Calculated properties

r2SCAN-D4//ωB97X-D3(BJ) predicts that the reactant complex of the gas-phase reaction MoH2Cp2 + Si(NH2)3 → MoHCp2 + SiH(NH2)3 (doublet; second reactant: a molecular model of a K centre, which is a threefold Si with an unpaired electron; surface modeled: silicon nitride) (remark: not checked against measurements) has a H − H(separated reactants) at 298 K of -98.7 kJ mol⁻¹. rev-vdW-DF2 gives Ir(CH2CHCH2) adsorbed on the Ir(211) surface a minimum Ir-Ir bond length between adsorbate and surface of 2.55 angstrom, a d_min(C–Ir), adsorbate C to surface Ir of 2.13 angstrom, a max. Ir-C bond length (adsorbate) of 2.17 angstrom, a max. C-H bond length (adsorbate) of 1.10 angstrom and a longest C-C bond length in the adsorbate of 1.48 angstrom. HSE06-D3(BJ)//r2SCAN+rVV10 with a CCSD(T) cluster correction gives the reaction GeH3C4H9(g) → GeH2C4H9* + H* (dissociative adsorption) at two bonded surface atoms (bare Si and bare Si) on otherwise H-saturated Si(110) (lateral cell area of 1.25 nm²) (remark: r2SCAN+rVV10 missed its lab check on barriers) an activation energy with respect to the adsorbed reactant of 0.71 eV, an energy of the transition state above the separated reactants of 0.06 eV and a maximum uphill energy along the reaction pathway, from any state to any later one of 0.71 eV. LAK on r2SCAN geometries predicts that Si3Ge (P-4m2) with Ga on 12.5% of the Ge sites (1.5×10²¹ cm⁻³) (ordered alloy, periodic array of neutral dopants, at the undoped r2SCAN lattice, no spin-orbit coupling) (remark: not checked against measurements) has an EV(doped) − EV(undoped) with the host cores aligned of 0.203 eV, a Bloch character retained by the valence band edge of 94 %, a Ga contribution to the valence band maximum of 7.6 %, a CBM shift upon doping, with host-core alignment of 0.133 eV, a spectral weight PKm(k) of the conduction band edge state of 96 % and an atom-projected weight of Ga at the conduction band edge EC of 3.5 %. r2SCAN+rVV10 gives an N atom (in C4H11NSi; bonded to 2 C and Si; accepting an H bond from O) of the adsorbed product of the step O-SiMe2(NMe2)* + H → O-SiMe(NMe2)(CH2)* + H2 (earlier: SiMe2(NMe2)2 binds at O-H and loses NMe2 as HNMe2) on hydroxylated α-cristobalite SiO2(101) (single silanols, 4.9 OH/nm²) (adsorbed at a surface density of 0.61 × 10¹⁴ per cm²) (remark: the product may have lower forms) an internuclear distance of the nitrogen-carbon bond of 1.47 angstrom, an internuclear distance of the nitrogen-silicon bond of 1.76 angstrom, a H···A hydrogen-bond length (accepted from O) of 1.60 angstrom and a vertical offset Δz from the highest non-H atom of the pre-adsorption surface of 1.7 angstrom. HSE06+rVV10 on r2SCAN+rVV10 geometries gives Mn single atom on suspended monolayer h-BN with a single V_N defect (remark: the same calculation in r2SCAN+rVV10 missed its lab check) a maximum binding energy over all sites, relative to the free atom (positive = bound) of 1.79 eV and an energy at the most stable site relative to an adatom on the pristine sheet of -1.61 eV. HSE06 on r2SCAN geometries gives heavily tin-doped InP (F-43m, 1.2×10²¹ dopant atoms/cm³ on 6.25% of the indium sites) (ordered neutral dopants, r2SCAN+rVV10 lattice parameters of the pristine host, spin-orbit coupling neglected) (remark: not checked against measurements) a theoretical bandgap of the undoped material of 1.389 eV. hybrid DFT (HSE06) predicts that Si on Al's site next to a vacancy of O in theta-Al2O3 (C2/m) (in its lowest form at each charge) (remark: not checked against measurements) has a relaxation volume of the defect with charge -1, electron chemical potential at the VBM of 0.0 Å3, a trace of the relaxation volume tensor for q = -1, EF at the CBM of -7.3 Å3, a change in formation energy per unit tensile biaxial strain in the (001) plane for charge state -1 with the Fermi level at the valence band maximum of 3 meV/% and a ∂E_form/∂ε for [100] uniaxial loading with free lateral relaxation, tensile strain positive, charge -1, Fermi energy at the VBM of -25 meV/%. DFT (r2SCAN) predicts that an O atom (bonded to 3 In and 1 Zn; 2.67 Å from the defect) at an O vacancy holding two H (charge +2; as one H on metal and a hydroxyl; the missing O was bonded to 3 In and 1 Ga; nearest metals Ga at 1.9 Å, In at 2.3 Å, In at 2.4 Å, In at 2.6 Å and In at 3.5 Å) in a-InGaZnO4 (low density, 5.53 g/cc) (remark: not checked against measurements; a learned potential made the glass; includes a lasting rearrangement of the glass; without the cell's charged background, about 0.2 eV higher per unit of positive charge; with the core hole its sign may differ) has an initial-state O 1s core-level shift (CLS) from the mean O binding energy in the defect-free film of 0.14 eV and a ΔEB(O 1s, initial state) with respect to the same site in the defect-free cell of 0.17 eV. r2SCAN+rVV10//rev-vdW-DF2 gives CH2CH* → C2H2* + H* on Co/Si-terminated CoSi(100) (remark: the same calculation in rev-vdW-DF2 missed its lab check; the slab's lower magnetic state isn't used) an energy barrier for the surface reaction from the adsorbed initial state of 1.38 eV. ωB97X-D3(BJ) gives gaseous Ga(SH)⁺ (doublet, cation of: (sulfanyl)gallium) a Ga–S distance of 2.217 angstrom. PBE0-D3(BJ)//ωB97X-D3(BJ) predicts that the gas-phase dissociative electron attachment e⁻ + TiEtCl → TiEt⁻ + Cl (remark: not checked against measurements) has a thermochemical reaction threshold ΔE(0 K) of 4.39 eV. r2SCAN+rVV10 gives t-phase (P42/nmc) ZrO2 with Gd and Si dopants on 6.25% and 3.12% of the cation sites and compensating vacancies on 1.56% of the O sublattice (zero external stress, random alloy modelled by one Zr29Gd2SiO63 SQS) a ρ of 6.156 g/cc and an effective polar phonon wavenumber of 250 1/cm. PBEsol + dilute-defect thermodynamics predicts that the aluminum self-interstitial in ScAl (Pm-3m) (Al-Al split interstitial at an Al site, axis close to ⟨1-10⟩) (remark: not checked against measurements) has an apparent defect formation energy at 300 °C, stoichiometric composition of 3.29 eV, an Arrhenius formation energy at 300 °C in Al-rich material (0.2 at.% excess Al) of 2.80 eV and an Arrhenius formation energy at 300 °C in Sc-rich material (0.2 at.% excess Sc) of 3.77 eV. DFT (r2SCAN) predicts that an O atom (bonded to 3 In; 3.98 Å from the defect) at interstitial H (charge +1; as a hydroxyl; nearest metals In at 2.7 Å, In at 2.7 Å, In at 2.8 Å, In at 3.1 Å and In at 3.3 Å) in amorphous-phase In2O3 (remark: not checked against measurements; a learned potential made the glass; includes a lasting rearrangement of the glass; without the cell's charged background, about 0.2 eV higher per unit of positive charge; with the core hole its sign may differ) has an initial-state O 1s core-level shift (CLS) from the mean O binding energy in the defect-free film of -0.21 eV and a ΔEB(O 1s, initial state) with respect to the same site in the defect-free cell of -0.13 eV. B2GP-PLYP-D3(BJ)//ωB97X-D3(BJ) gives the gas-phase dissociative electron attachment e⁻ + SiMe2Cl2 → SiMeCl2 + CH3⁻ (remark: not checked against measurements) a thermochemical reaction threshold ΔE(0 K) of 3.95 eV.